First-principles data

Calculations on the (010) surface of MgTi4N5 (Immm) with r²SCAN yield a surface energy of 1.43 J/m2.

With r²SCAN, we obtain for Hf2Nb3Sn2C4 (P-3m1) a volume of 15.1 Å³/atom.

Calculations on Li6Ba8Mg2NF23 (I4/mmm) with G0W0@r2SCAN yield a theoretical band gap by G0W0 of 5.11 eV.

Calculations on InGaAs2 (I-42d) with HSE06 yield a theoretical band gap of 0.85 eV. In experiments on Ga0.5In0.5As (alloy, F-43m), the band gap is 0.72 eV (polycrystal, 300 K, direct, n = 5e16 to 2.5e18 cm-3, photoconductivity).

Calculations on La2CuTe (R-3m) with r²SCAN (remark: the magnetic order is undecided) yield a magnetic moment of 0.00 μB/atom.

Calculations on Nb3Co3AlSnSb (Cm) with r²SCAN yield a density of 7.95 g/cm³ and a cohesive energy of 5.10 eV/atom.

With r2SCAN+rVV10, we obtain for Ta17Se3S4 (P4/nmm) a formation energy of -0.55 eV/atom.

Calculations on GeTe3O8 (Ia-3) with HSE06 yield a volume of 13.8 Å³/atom.

With r²SCAN, we obtain for CoSi3P4 (I-42m) a magnetic moment of 0.12 μB/atom.

With r²SCAN, we obtain for CsTi2W5Si14N28 (Pm) a bulk modulus of 80 GPa.

Calculations on Ti3Ga (I4/mmm) with r²SCAN yield a density of 5.41 g/cm³, an energy above competing phases of 5 meV/atom and a states at Fermi level of 0.68 per eV per atom.

With r2SCAN+rVV10, we obtain for BaCHF2 (P-3) a shear modulus of 23 GPa and a Young's modulus of 61 GPa.